formula  symmetry  method  remark  ΔH_f [eV/atom]
TiWSn4  Fdd2  revTPSS  doubtful: it includes the strain energy of another functional's geometry  -0.17
Co1 Ru1 Ta1 Ti1  P4mm  SCAN  doubtful: it includes the strain energy of another functional's geometry  -0.55